First-principles data

Compound, Symmetry, System, experiment, Method, Remark, Calculated energy gap [eV]
LaScInN3, P2/m, on the lattice of YScInN3, -, HISS, -, 1.30
Sr2SiGeO6, P21, -, -, HSE06, -, 5.74
indium aluminum oxide (InAl3O6), Cm, -, -, DD-r2SCANH, -, 6.89
CuAgGaBO4, I-4, -, -, HISS, doubtful, 2.48
pyrite-type SnO2, Pa-3, "[110], [001] shear strain component = +1.5%", unstrained SnO2 (tetragonal): band gap 3.6 eV (bulk value), r²SCAN, -, 1.57
Ge3Si2C, P3m1, -1% isotropic strain within the (10-10) plane, -, PBEsol, -, 0.00
Sc3ZnAl2 intermetallic, P4/mmm, -, -, HSEsol, -, 0.00
MgGaAlSeS2Te, P1, -0.8% isotropic strain within the (001) plane, -, HSE12, -, 3.27
Ba3BPO3, P6_3/mmc, -, -, HISS, -, 2.52
BaRhIrAl2 intermetallic, I-4m2, -, -, r2SCAN+rVV10+SOC, -, 0.00
silver calcium arsenide (Ag4CaAs2), R-3m, -, -, HSE12s+SOC, -, 0.00
rhodium aluminum chloride (RhAlCl6), C2, -, -, r²SCAN, -, 2.26
Cu3AgIn intermetallic, Cm, -, -, vdW-DF3-opt1, -, 0.00
2H-CrS2, -, -, -, HSE06, -, 0.95
BeCdHg3S5, R3m, -, -, HSE06, -, 1.11
In2AuAlSb2P2, P1, on the lattice of In2GaAlSb2P2, -, r2SCAN+rVV10, -, 0.00
calcium zinc oxide (Ca4ZnO5), I4, -, -, HISS, -, 5.87
Lu2TiO5, C2/c, -, -, HSE06, -, 4.73
platinum indium arsenide (Pt5InAs), P4/mmm, -, -, PBEsol, -, 0.00
alpha-B6O, -, 4 GPa, -, PBEsol, -, 1.87
Ni2CuMg3 intermetallic, P-3m1, -, -, HSE06, -, 0.00
zinc telluride (ZnTe), P6_422, -1.6% uniaxial strain parallel to [1-100], "unstrained ZnTe (zincblende, F-43m): band gap 2.28 eV (300 K)", HSEsol, -, 1.34
zinc cadmium mercury telluride (Zn3Cd2HgTe6), P3m1, -, -, HSE06, -, 1.17
barium lead strontium oxide (Ba2PbSrO4), P4/mmm, -, -, WC, -, 1.75
magnesium titanium oxide (MgTi2O4), Fd-3m, +1% isotropic strain within the (110) plane, -, PBEsol+DMFT, -, 0.00
GaPSSe3, P1, -, -, HISS, -, 2.98
copper magnesium chloride (Cu2MgCl4), P-42m, -, -, r2SCAN+D3(BJ), -, 2.11
SrCuTeF, P4/nmm, -, -, HSE06, -, 2.57
L21 ZrRu2Sn, -, -, -, HISS, doubtful, 0.83
K2CaIBr3, Cm, +1% uniaxial strain parallel to [010], -, PBEsol, -, 3.55
SrSn2Bi, P4/mmm, -, -, PBEsol, -, 0.00
Y3Zn2Ga intermetallic, P-3m1, -, -, LDA, -, 0.00